Simulation summary

solid HfF<sub>4</sub> (space group C2/c), etch reaction HfF4(s) + 3 H2(g) → HfH3F(g) + 3 HF(g) by r2SCAN+rVV10 → overall reaction energy per removed atom 9.72 eV
thermal ALD of Ni2Si on Ni-terminated δ-Ni2Si(100) (axes b < a < c) from NiCp2, then Si2H6, doses: 10 Pa for 2 s then 100 Pa for 10 s, with 5 s purges by a mean-field microkinetic model on r2SCAN+rVV10//rev-vdW-DF2 (worse than guessing on published processes) (remark: this model missed its lab check; the model has no sink for the precursor's carbon, so any that stays limits growth; saturation is unsure, as dense layers rebuild the surface; no growth of Ni2Si, with solid C favoured; that may be false, as this functional puts deposition too far uphill; not yet steady) → net growth per cycle (GPC) of Ni at 400 °C 0.00 atoms/nm², net growth per cycle (GPC) of Si at 400 °C 0.00 atoms/nm²
O vacancy with 2 added F atoms near the amorphous SiO<sub>2</sub>/amorphous InGaZnO<sub>4</sub> interface, a-InGaZnO<sub>4</sub> side of interface 2, d = 1.2 Å by hybrid DFT (HSE06) (remark: one site in one model) → net spin moment, q = 0 0.00 μB
dissociative electron ionisation of an isolated S(O)H molecule giving neutral SO, H⁺ and 2 outgoing electrons by CCSD(T)//ωB97X-D3(BJ) (remark: not checked against measurements) → 0 K thermochemical limit for the reaction 16.05 eV
otherwise H-covered Ge(001)-2×1, reaction SiH3CH3(g) → SiH3* + CH3* (dissociative adsorption) at the two atoms of one dimer (bare Ge and bare Ge), 2.56 nm² cell by r2SCAN+rVV10 (remark: this method missed its lab check on barriers) → activation energy with respect to the adsorbed reactant 1.49 eV, E<sub>TS</sub> relative to separated reactants 1.00 eV, reverse barrier 2.57 eV, overall energy barrier (largest rise from any state to a later one) 1.49 eV
bare W(110) slab, Mo(CO)6 adsorbed on a full inhibitor layer of (dimethylamino)trimethylsilane (bound by SiMe3(NMe2) → SiC5H14N* + ½ H2; 2.0 per nm²), less one molecule per cell,, supercell area of 1.48 nm² by rev-vdW-DF2//r2SCAN+rVV10 (remark: not checked against measurements) → molecular adsorption energy (negative if bound) -0.55 eV
gaseous BMe(NEt2), name: (diethylamido)(methyl)boron by CCSD(T)//ωB97X-D3(BJ) (remark: not checked against measurements; more diffuse functions might bind the anion more; the ion is at best metastable) → electron affinity E(optimized neutral) − E(optimized anion) 0.01 eV, vertical detachment energy (VDE) of the anion 0.20 eV
baddeleyite-type hafnium oxide, Mo<sub>Hf</sub>, N↑ − N↓ equivalent to 2 μB at q = -2 and 1 μB at q = -3 by HSE06 + one-dimensional multiphonon theory (remark: one charge is never the lowest (negative U); the carrier changes its orbital on the way; from an extrapolated curve; such values missed their lab check badly, and real capture can be far faster) → σ<sub>n</sub>(T = 300 K) for direct multiphonon capture of an electron at a defect of charge -2 1.3e-22 cm², σ<sub>n</sub>(T = 450 K) for direct multiphonon capture of an electron at a defect of charge -2 1.2e-20 cm², direct multiphonon electron capture coefficient at 300 K for the defect in charge state -2 1.2e-15 cm³/s, local Arrhenius activation energy of the electron-capture cross-section σ<sub>n</sub> at about 300 K, trap charge -2 before capture 0.33 eV
surface pair a-Si<sub>3</sub>N<sub>4</sub> (NH<sub>2</sub> at 4.3 nm⁻², NH at 4.3 nm⁻²) versus a-SiO<sub>2</sub> (OH at 4.1 nm⁻²), initial uptake of HfCl4 after the inhibitor (dimethylamino)trimethylsilane (100 Pa; a layer with a one-molecule gap in each cell wherever it stays), under 10 Pa of precursor by transition-state theory on rev-vdW-DF2//r2SCAN+rVV10 (no better than guessing on published processes) (remark: this method missed its lab check on sticking probabilities; first steps on ideal surfaces, not a film's selectivity; one patch of a glass that a learned potential made; the slab has a lower form; this approach missed its lab check on selectivity; uptake on Si3N4 may be too high; uptake on SiO2 may be too high) → log10 of the uptake rate ratio of Si<sub>3</sub>N<sub>4</sub> to SiO<sub>2</sub> at 150 °C 3.1, log10 of the uptake rate ratio of Si<sub>3</sub>N<sub>4</sub> to SiO<sub>2</sub> at 250 °C 3.4
untwisted (0°) bilayer of SnS<sub>2</sub> atop GaSe with the bottom-to-top stacking sequence AbbA CaB, stacking sequence read from the bottom up, capital letters denote anions, lattice-matched by strain by rev-vdW-DF2 (remark: not checked against measurements; sensitive to the choice of valence shells) → E − E(AbbA BcA) 7.16 meV per unit cell, d<sub>int</sub> (distance between the layers' facing atomic planes) 3.086 angstrom
L21 Ni<sub>2</sub>ZrIn by PBEsol + Boltzmann transport with electron-phonon scattering (remark: the same calculation in r2SCAN missed its lab check) → phonon-limited electrical resistivity at 295 K 45.1 μΩ-cm, electron mean free path at 295 K, ρλ/ρ<sub>ph</sub> 2.32 nm
GaAs(100)-(2×2), ending in As dimers with one H each, etch step *AsH + HF(g) → F (on 2 Ga) + *AsH-H (HF splitting its H-F bond), cell area 1.28 nm² by ωB97M-V//r2SCAN+rVV10 (remark: not checked against measurements) → reaction barrier with respect to the adsorbed reactant 1.01 eV, transition state energy with respect to the separated reactants 0.72 eV, reverse barrier 0.95 eV
elementary step Ta(NH<sub>3</sub>)I<sub>2</sub>* → Ta(NH<sub>2</sub>)(HI)I* on the N termination of ε-TaN(10-11) by RPBE//rev-vdW-DF2 (remark: the barrier may be far too high, as the path may not begin at the reactant's lowest pose; only an estimate, as no saddle converged) → E<sub>a</sub> from the adsorbed reactant 1.92 eV
tetragonal (P42/nmc) Hf0.5Zr0.5O2 with Sc on 18.8% of the cation sites and compensating vacancies on 4.69% of the O sites, stress-free, one quasi-random Hf13Zr13Sc6O61 cell by DFT (r2SCAN) (remark: not checked against measurements; the tetragonal cell is distorted, and is tetragonal only on average; nearer to cubic than to tetragonal) → shortest cell edge in the pseudocubic setting 5.091 angstrom, intermediate pseudocubic lattice constant 5.092 angstrom, largest pseudocubic lattice parameter 5.099 angstrom
adsorbate-free Si(100) with buckled Si-Si dimers in a p(2×2) arrangement, C atom (bonded to 3 H and B; one of 3 alike) of intact adsorbed BMe3, areal coverage of 0.85 per square nanometer by PBEsol ΔSCF on r2SCAN+rVV10 geometries (remark: not checked against measurements; at best metastable, as a reacted form is lower) → core-level C 1s binding-energy shift (relative to C bonded to 3 H and B in gaseous BMe3) -2.26 eV
S at the Mo/β-Si<sub>3</sub>N<sub>4</sub> coincidence phase boundary, (110) plane of Mo against (0001) plane of β-Si<sub>3</sub>N<sub>4</sub>, one solute atom per 1.05 nm², with Si<sub>3</sub>N<sub>4</sub> strained 3.6% and 1.5% to fit a 15:2 surface-cell match at 19.5° rotation by DFT (PBEsol) (remark: the same calculation in r2SCAN missed its lab check; an idealized interface, with no sites tried inside the Si3N4; the fracture surfaces are metastable; includes a transfer of charge that parted faces wouldn't have) → effect of solute on work of separation, per solute atom, Rice-Wang (positive = cohesion-enhancing, negative = embrittling), Si<sub>3</sub>N<sub>4</sub>-side fracture surface carrying the solute -0.59 eV
hydrogenated amorphous silicon-carbon alloy (a-SiC:H) with 42 at.% H (model composition Si<sub>40</sub>C<sub>44</sub>H<sub>60</sub>), reaction Si-H + H2 → Si-H + H2 of one molecule with one Si-H bond, attack at Si bearing 1 H and 3 C, leaving H attached to 1 Si, one 1.5 Å bond chosen as representative by PBE0-D3(BJ) on r2SCAN+rVV10 geometries (remark: barely checked against measurements; the glass is a bond-switching model; other bonds change too; probably about 0.2 eV too low, to judge by coupled cluster on molecules) → E<sub>TS</sub> (vs. free gas + empty glass) 2.55 eV, energy barrier relative to the most stable pre-reaction complex at the bond 2.18 eV
H-saturated Si(001)-(2×1) surface, reaction GeCl2(g) + H* → GeHCl2* (insertion in a surface bond) at a surface Ge atom next to Si, simulation cell of area 2.36 nm² by transition-state theory on HSE06-D3(BJ)//r2SCAN+rVV10 (remark: not checked against measurements) → log10 of the gas-surface reaction rate per available site (s⁻¹) at a reactant partial pressure of 1 Torr and 400 °C -2.6, log10 of the gas-surface reaction rate per available site (s⁻¹) at a reactant partial pressure of 1 Torr and 600 °C -1.7, log10 of the gas-surface reaction rate per available site (s⁻¹) at a reactant partial pressure of 1 Torr and 800 °C -1.1, log10 of the gas-surface reaction rate per available site (s⁻¹) at a reactant partial pressure of 1 Torr and 1000 °C -0.6, log10(k/s⁻¹) from the adsorbed state at 400 °C 3.4, log10(k/s⁻¹) from the adsorbed state at 600 °C 5.4
loss of one H atom from adsorbed COOH to the Ir(211) surface, leaving CO<sub>2</sub>* and H* by optB88-vdW//rev-vdW-DF2 (remark: the same calculation in rev-vdW-DF2 missed its lab check) → E<sub>a</sub> from the adsorbed reactant 1.05 eV
reaction NH3* → NH2* + H* on Ru(0001) precovered with 1.3 chd per nm², 1.59 nm² cell, chd: 1,3-cyclohexadiene by harmonic transition-state theory on r2SCAN+rVV10//rev-vdW-DF2 (remark: the same calculation in rev-vdW-DF2 missed its lab check on clean surfaces' barriers; the search may have missed a lower arrangement of the layer; any barrier to entering the layer is left out) → base-10 logarithm of the reaction probability per incident gas molecule at 300 °C, if not blocked by the layer -2.6
amorphous SiO<sub>2</sub> with 4.1 OH/nm², reaction O-H* + Si3H8 → O-SiH(SiH3)2* + H2, surface cell area 1.45 nm², p = 10 Pa by transition-state theory on ωB97M-V//r2SCAN+rVV10 (remark: r2SCAN+rVV10 missed its lab check on sticking probabilities; one patch of a glass that a learned potential made; the slab has a lower form) → Arrhenius activation energy of the surface reaction starting from the adsorbed state at 250 °C 1.75 eV, lg(k/s⁻¹) for the reaction starting from the adsorbed state, 250 °C -5.1, log10(k<sub>rev</sub>/s⁻¹) at 250 °C -12.2, log10 γ (γ = reaction probability per collision) at 250 °C -16.3
wurtzite-structure GaN with 33.3% of its cation sites occupied by In, film orientation (0001), +1% biaxial strain, Ga<sub>32</sub>In<sub>16</sub>N<sub>48</sub> simulation cell, one quasi-random structure by r2SCAN+rVV10 → mean net Bader charge of Ga 1.65 e, mean net Bader charge of In 1.56 e, mean net Bader charge of N -1.62 e
Si<sub>3</sub>N<sub>4</sub>/Si(001) interface, N atom (bonded to 3 Si at 1.75 to 1.79 Å; 4.4 Å into the amorphous Si3N4 from the interface) in a stack by HSE06 ΔSCF (remark: atoms' shifts narrowly missed their lab check; one small model of the interface) → ΔBE(N 1s) vs. the amorphous Si<sub>3</sub>N<sub>4</sub> interior mean 0.11 eV
single Co self-adatom on Co(0001) under 1.5% biaxial tension by transition-state theory on RPBE (remark: not checked against measurements; only a scale, as the barrier is under 3 kT) → k<sub>hop</sub> per path along the easiest direction (T = 250 °C) 1.3e+11 s⁻¹, k<sub>hop</sub> per path along the easiest direction (T = 400 °C) 2.6e+11 s⁻¹